Calculated properties

intermetallic SrCaAu (#107), Au-197 Moessbauer spectrometry
functional: DFT-r2SCAN
quadrupole splitting (QS) at the Au site: -0.11 mm/s
EFG tensor eigenvalue Vzz for Au: -1.05 ×10²¹ V/m²
EFG asymmetry parameter η at the Au site: 0.00

Ag2AuSbSe4 (#82), Au-197 Moessbauer spectrometry
functional: r²SCAN+rVV10
quadrupole splitting (QS) at the Au site: -0.38 mm/s
EFG tensor eigenvalue Vzz for Au: -3.58 ×10²¹ V/m²
EFG asymmetry parameter η at the Au site: 0.00

Sr2Te3O8 (C2/c), electrons
functional: r²SCAN+SOC
max. power factor/τ (T = 300 K): 13 ×10¹⁰ W/(m K² s)
max. power factor/τ (T = 600 K): 20 ×10¹⁰ W/(m K² s)
max. power factor/τ (T = 900 K): 22 ×10¹⁰ W/(m K² s)

CrAsF (#12)
functional: r²SCAN+rVV10
mean atomic volume: 15.3 A^3/atom

purpurite (manganese(III) phosphate), Mn 2p core-level photoemission, reference: ferromagnetic MnP, in space group 62
functional: DFT-r2SCAN
core-level binding energy referenced to the VBM: 639.50 eV
core-level shift: 0.80 eV
BE shift due to core-hole screening: 1.12 eV

Hf3GeO8 (#215), Nb on the Hf site
functional: r²SCAN with HSE06 band edges
Ec − ε(0/−1): 0.95 eV

BaAgSb (P63/mmc), Mn on Ag's site, in the growth that favours it most
functional: r²SCAN+rVV10 with HSE06 band edges
formation energy ΔEf with the Fermi level at the center of the bandgap: 0.76 eV

francium iridium fluoride Fr3IrF6 (#12)
functional: DFT-r2SCAN
EFG tensor eigenvalue Vzz for Ir: -0.70 ×10²¹ V/m²
EFG asymmetry parameter η at the Ir site: 0.31
magnitude of e²qQ/h at the Ir site: 13.7 MHz
highest NQR transition frequency for Ir: 6.97 MHz

zinc manganese sulfide ZnMnS2 (#156)
functional: DFT-r2SCAN
vib. free energy (298 K): -8 meV per atom

rubidium cadmium gold selenide RbCdAuSe2 (#67)
functional: r²SCAN+rVV10
EFG tensor eigenvalue Vzz for Au: -47.6 ×10²¹ V/m²
EFG asymmetry parameter η at the Au site: 0.45
magnitude of e²qQ/h at the Au site: 629 MHz
highest NQR transition frequency for Au: 325 MHz

Fd-3m Si(111)/I41/a NbO2(101)
functional: r²SCAN+rVV10
ideal work of separation: 1.92 J/m²
interface dipole potential: 1.04 eV

lanthanum iridium silicide La2IrSi3 (#69), Ir-193 Moessbauer spectrometry
functional: DFT-r2SCAN
quadrupole splitting (QS) at the Ir site: 7.21 mm/s
EFG tensor eigenvalue Vzz for Ir: 46.7 ×10²¹ V/m²
EFG asymmetry parameter η at the Ir site: 0.07

silver copper bromide AgCuBr4 (#15)
functional: r²SCAN+rVV10 shifted to the HSE06 gap
α_dir(589 nm): 26 per μm

Ni5SbP (P4/mmm)
functional: DFT-r2SCAN
C11: 281 GPa
C12: 146 GPa
C13: 151 GPa
C33: 273 GPa
C44: 70.7 GPa
C66: 61.6 GPa

intermetallic TiTaCrRu (#99)
functional: r²SCAN+SOC
mL(Ru) with spins along the c direction: 0.005 μ_B

CrTiSbO6 (#102)
functional: r²SCAN+SOC
magnetic anisotropy energy density: -0.059 MJ/m³